Computed values

1. La2Cr2B3 (space group P6/mmm): r²SCAN density ρ 5.81 g/cc, atomisation energy per atom 4.97 eV atom⁻¹, N(EF) 0.411 per eV per atom